crystal	space group	method	volume [Å³/atom]
monoclinic ordered W0.5Mo0.5S2	Cm	PBE+D3(BJ)	17.3
Hf2ZrS4Se2	C2/m	PET-OMAD-S+D3(BJ) (machine-learned potential)	21.2
orthorhombic NaCoF4	Cmmm	DFT (PBEsol)	12.8
cubic NiCu2	Fm-3m	DFT (PBEsol)	13.1